Computed values

formula; symmetry; case; method; result; lab value
Hg2SnGeAs4(100) slab; No. 82; -; DFT-r2SCAN; adsorption energy of the undissociated CO2 molecule with the r²SCAN meta-GGA -0.08 eV; -
Hf(CN2)2; Pbcn; (001) surface; r²SCAN+rVV10; surface energy per unit area 0.66 J/m^2; -
Sc17Ir6VO36; P1; -; DFT-r2SCAN; incompressibility 198 GPa; -
Mg2ZnS3; No. 9; Bi_S defect; r²SCAN, against HSE06's band edges; "EC − ED 2.55 eV; acceptor CTL w.r.t. VBM 2.46 eV; depth of the deepest CTL from the closest band edge 1.63 eV"; -
In4As3S; No. 121; -; r²SCAN+rVV10; "ρ_calc 5.19 g/cm^3; ΔE vs. competing phases 112 meV/atom; cohesive energy of the solid 3.19 eV/atom; electronic DOS g(EF) 0.25 per eV per atom"; -
Sn3WO6; No. 15; P_i defect; r²SCAN+rVV10, against HSE06's band edges; "EC − ED 0.83 eV; acceptor CTL w.r.t. VBM 1.82 eV; depth of the deepest CTL from the closest band edge 1.14 eV"; -
Hf2Zr2N3; No. 12; -; DFT-r2SCAN; "elongation of the equilibrium crystal shape 1.03; flatness of the equilibrium crystal shape 1.03; percentage area of the main crystallographic form in the equilibrium habit 64 %; weighted surface energy of the Wulff shape 1.71 J/m^2; energy of formation for a particle 5 nanometres in size -1.476 eV/atom; equilibrium crystal shape (ECS) sphericity Ψ 0.83"; -
Tb3Be2Ge4(001) slab; No. 12; -; the study of adsorption in the RPA (on RPBE's orbitals and structures); RPA site-preference energy of CO (top minus best other site) -0.10 eV; -
Fe3Ni4(107) slab; No. 139; -; DFT-r2SCAN; work function 4.79 eV; -
Bi2ZrO5; No. 62; start: r²SCAN; G0W0 from r²SCAN; "minimum direct gap from r²SCAN-based G₀W₀ 2.60 eV; r2SCAN-based G0W0 direct–fundamental gap difference 0.00 eV"; -
Ce3HgO(310) slab; No. 221; -; r²SCAN+rVV10; surface energy per unit area 1.22 J/m^2; -
ScSbO4; Cmmm; -; DFT-HSE06; calculated band gap 3.54 eV; -
fcc Ga(111) slab; -; -; DFT-r2SCAN; work function 4.08 eV; Ga (phase not stated): work function 4.2 eV (polycrystal or average over low-index faces)
TlPb2TaO6; C2/m; -; DFT-HSE06; E_form -1.57 eV/atom; -
NbNi6Te2; I4mm; compare: mixture; DFT (LDA); "LDA equilibrium volume 14.09 Å³ per atom; E_f (LDA) -0.245 eV/atom"; -
CsBiTe2; R-3m; -; DFT-HSE06; calculated band gap 1.53 eV; -
BiGe2Te4; C2/m; -; r²SCAN+rVV10; "shear modulus 16 GPa; Young's modulus of elasticity 43 GPa"; -
AgCd2AlTe4; No. 121; -; r²SCAN+rVV10; "elongation of the equilibrium crystal shape 1; flatness of the equilibrium crystal shape 1; percentage area of the main crystallographic form in the equilibrium habit 44 %; weighted surface energy of the Wulff shape 0.42 J/m^2; energy of formation for a particle 5 nanometres in size -0.348 eV/atom; equilibrium crystal shape (ECS) sphericity Ψ 0.94"; -
SbAsSe3; No. 62; -; r²SCAN+D4; "ρ_calc 5.54 g/cm^3; ΔE vs. competing phases 17 meV/atom"; -
InSb2Se(103) slab; No. 123; -; r²SCAN+rVV10; surface energy per unit area 0.46 J/m^2; -
Hf3N2; P-3m1; -; DFT-r2SCAN; "elongation of the equilibrium crystal shape 1.1; flatness of the equilibrium crystal shape 1; percentage area of the main crystallographic form in the equilibrium habit 64.7 %; weighted surface energy of the Wulff shape 1.70 J/m^2; energy of formation for a particle 5 nanometres in size -1.306 eV/atom; equilibrium crystal shape (ECS) sphericity Ψ 0.86"; -
Heusler MgNi2In(331) slab; -; no spin; DFT-PBEsol; work function 4.12 eV; -
Hf3SnO8(100) slab; No. 3; -; DFT-r2SCAN; "ionisation potential from a semi-local functional 8.17 eV; semilocal EA 3.76 eV"; -
Pb2ZrTiO6; No. 107; -; DD-r²SCANH with spin-orbit coupling; calculated band gap 3.55 eV; -